{"formula": "tetragonal P42/nmc Hf0.5Zr0.5O2 with Ce substituting 9.38% of the cations", "case": "stress-free, one quasi-random Zr15Hf14Ce3O64 cell", "xc": "hybrid DFT (HSE06)", "remark": "not checked against measurements", "calculated electronic band gap (counting any defect levels) [eV]": 4.2}
{"formula": "non-crystalline In–Ga–Zn oxide with [In]:[Ga]:[Zn] = 1:3:2", "case": "O atom (bonded to 1 In and 2 Ga at 1.85 to 2.08 Å), defect-free, quenched sample 2", "xc": "DFT (r2SCAN)", "remark": "such values missed their lab check; a learned potential made the glass", "electric quadrupole coupling constant C_Q of the O-17 nucleus [MHz]": 4.91, "quadrupole asymmetry parameter η": 0.37}